DFT results

When Rb2O(100) [Fm-3m] contacted by TaC(100) [Fm-3m] is calculated with r2SCAN+rVV10 with HSE06 band edges (remark: this method failed a lab check: a barrier's change between two metals on one substrate), the electron barrier is 2.11 eV and the hole barrier is 0.639 eV.

We ran r2SCAN+rVV10 with HSE06 band edges on the Co(10-10)/1L-PdSe2 junction (remark: the sheet didn't stay whole; this method failed a lab check: a barrier's change between two contacts, against spectra) and found that its electron barrier is 1.12 eV and its hole barrier is 1.13 eV.

When the PdBi2/1L-WSe2 junction is calculated with r2SCAN+rVV10 with HSE06 band edges (remark: this method failed a lab check: a barrier's change between two contacts, against spectra), the electron barrier is 0.548 eV and the hole barrier is 1.20 eV.

We ran r2SCAN+rVV10 with HSE06 band edges on MoSe2(0001) [P6_3/mmc] contacted by VH2(111) [Fm-3m] (remark: this method failed a lab check: a barrier's change between two metals on one substrate) and found that its electron barrier is 0.716 eV and its hole barrier is 0.686 eV.